DFT results

[TASK on r²SCAN geometries] SiC (polytype 4H, P63mc) with 7.6×10²⁰ cm⁻³ of Ga impurities at 1.56% occupancy of the C sublattice, periodic supercell, dopant charge state q = 0, h site next to 4 Si, undoped r2SCAN cell parameters, site point group 3m, SOC not included (remark: not checked against measurements; another form is close in energy, and other methods may prefer it): gallium character of the conduction band edge = 1.9 %, conduction band edge spin splitting (minority minus majority) = 0.009 eV